Computed values

Sr4AgPtPd6Al8 (space group I-42m) / PET-OMat-S (machine-learned potential) / enthalpy of formation -0.72 eV per atom
Ti8Ta (space group I4/mmm), (110) surface, 12.2 Å film / r2SCAN meta-GGA / average DOS within approximately ±0.2 eV of the Fermi level 1.912 states/eV per atom
tetragonal NbTe$_4$ (space group P4/mcc, tetragonal), (100)-oriented surface, film 13.0 angstroms in thickness / HSE06 hybrid DFT / WF 4.84 eV
orthorhombic ordered Cd$_{0.5}$Zn$_{0.5}$S (space group Pmm2, orthorhombic), neutral point defect V$_{Cd}$ (site 2 of 2), 24-atom simulation cell, with respect to the elemental phases / DFT-LDA (remark: doubtful: it includes the strain energy of another functional's geometry) / formation energy 4.17 eV
rhombohedral AgLaSeTe (space group R$\bar{3}$m, rhombohedral), (11$\bar{2}$0)-oriented surface, film 7.1 angstroms in thickness / HSE06 hybrid DFT / electron affinity (EA) 2.85 eV
tetragonal SiW$_2$ (space group I4/mcm, tetragonal), point defect Sn$_{Si}$, site fraction 1/8 / PET-OMat-S (machine-learned potential) / substitutional energy 4.04 eV
trigonal Al$_2$Au$_3$NiZr$_2$ (space group P3m1, trigonal), neutral point defect C$_{i}$, 32-atom simulation cell, with respect to the elemental phases / HSE06 hybrid DFT (remark: doubtful: it includes the strain energy of another functional's geometry) / formation energy 0.61 eV
orthorhombic BiSbTe (space group Pnma, orthorhombic), point defect Si$_{Sb}$, site fraction 1/8 / optPBE-vdW / substitutional energy 1.12 eV